Computed values

| formula | system | theory | remark | thermodynamically stable charge state with EF at the valence band maximum of amorphous InGaZn4O7 [e] | most stable charge state when EF lies at the CBM of a-InGaZn4O7 [e] |
|---|---|---|---|---|---|
| near-interface oxygen vacancy in a-Al2O3/a-InGaZn4O7 | site with 1 Ga, 1 In and 2 Zn neighbors in amorphous InGaZn4O7, 6.4 Å away from interface 1 | HSE06 | one site in one model; shallow levels aren't counted; a lower structure may be missing | 2 | 0.00 |